With r2SCAN+rVV10, we obtain for YPd3 (110) (Pm-3m) on a ScPt (110) (Pm-3m) substrate a work of separation (WoS) of 3.37 J/m^2, a shortest nearest-neighbor distance across the interface of 2.49 Å and an interfacial contact potential of 0.75 eV.
Calculations on Bi2OS2 (001) (P4/nmm) on an InSb (110) (F-43m) substrate with r2SCAN+rVV10 yield a work of separation (WoS) of 0.26 J/m^2, a shortest nearest-neighbor distance across the interface of 3.56 Å and an interface dipole potential of 0.14 eV.
Calculations on ZrO2 with a crystalline MoWN2 metal gate with DFT (r2SCAN) (remark: a learned potential made the glass; this method failed its lab check) yield an effective metal work function of 3.993 eV.
With r2SCAN+rVV10, we obtain for MgO (100) (Fm-3m) on a CuAlS2 (110) (I-42d) substrate a work of separation (WoS) of 0.57 J/m^2, a shortest nearest-neighbor distance across the interface of 1.79 Å and an interface dipole potential of -1.32 eV.